Simulation summary

According to PBEsol+DMFT, Sc2FeIr2CoAl2 (P-4m2) has a largest lasting moment of a d shell in the paramagnet of 0.949 μB, a largest instantaneous moment of a d shell of 1.866 μB and a mass enhancement of the quasiparticles of 1.671.